Calculated properties

HISS+SOC predicts that tetragonal AgGa4AlTe8 in P-42m, #111 has an electron band mass of 0.21 m0.
DFT-PBEsol gives rhombohedral AuRhS2 in R-3m, #166 (remark: without LO-TO splitting) a highest phonon wavenumber at q = 0 (without LO–TO splitting) of 444 1/cm.
HSE06+D3(BJ) predicts that Hf3Se2 in I4/mmm has an electronic DOS in a window of about ±0.2 eV centered on the Fermi energy of 0.259 states/eV per atom, an isotropic shear modulus μ (Hill approximation) of 75.85 GPa, a VRH Young's modulus of 182.1 GPa, an elastic stiffness coefficient c11 of 235.3 GPa, an elastic stiffness coefficient c12 of 115.0 GPa and an elastic stiffness coefficient c13 of 53.09 GPa.
DFT-PBEsol gives B19 NbPt ([001] axis strained by +1.6%, remaining dimensions unchanged) an electronic DOS in a window of about ±0.2 eV centered on the Fermi energy of 0.861 states/eV per atom, a mean magnitude of the group velocity on the Fermi surface of 4.003 10⁵ m/s, an E(ε) − E(0) of 5.218 meV atom⁻¹ and a uniaxial tensile stress (negative in compression) of 6.381 GPa.
r2SCAN+D3(BJ) gives trigonal NaGaSTe in P-3m1, #164 (lattice parameters set to InGaSTe values) an electronic DOS in a window of about ±0.2 eV centered on the Fermi energy of 0.815 states/eV per atom.
HSE03 predicts that tetragonal Ta3W2Mo in P4/mmm, #123 (remark: without LO-TO splitting) has a highest phonon wavenumber at q = 0 (without LO–TO splitting) of 228 1/cm.
DFT-HSE06 gives cubic Mg7Sn in Fm-3m, #225 (remark: doubtful: the k-mesh, or the interpolation on it, may be too coarse) an electronic DOS in a window of about ±0.2 eV centered on the Fermi energy of 0.304 states/eV per atom.
DFT-r2SCAN predicts that SrCaO2 in R-3m (-4.5% biaxial strain in the (11-20) plane) has a lattice constant c of 16.55 Å, a mass per unit volume of 4.529 g cm⁻³, an average nearest-neighbor distance of 2.353 Å, a minimum first-shell distance around Ca of 2.321 Å, a maximum distance from Ca to its first-shell neighbors of 2.443 Å and an ε⊥ (normal to the (11-20) plane) of 3.246 %.